Computed values

DFT (r2SCAN) gives Ba$_4$CaZr$_5$O$_{15}$ (space group Cmmm) an average Bader volume of Ba of 22.5 Å^3, an average Bader volume of Ca of 14.1 Å^3, an average Bader volume of Zr of 9.8 Å^3 and an average Bader volume of O of 14.2 Å^3. DFT (r2SCAN) gives NiPd$_3$Se$_4$ (space group P4$_2$/m) an average Bader volume of Ni of 13.5 Å^3, an average Bader volume of Pd of 19.2 Å^3 and an average Bader volume of Se of 21.0 Å^3. DFT (r2SCAN) gives Nb4NiInC2 (space group P-6m2) an average Bader volume of Nb of 13.7 Å^3, an average Bader volume of Ni of 16.8 Å^3, an average Bader volume of In of 22.4 Å^3 and an average Bader volume of C of 11.2 Å^3. DFT (r2SCAN) predicts that YSc5Rh6 (space group Cmmm) has an average Bader volume of Y of 13.5 Å^3, an average Bader volume of Sc of 10.3 Å^3 and an average Bader volume of Rh of 23.4 Å^3.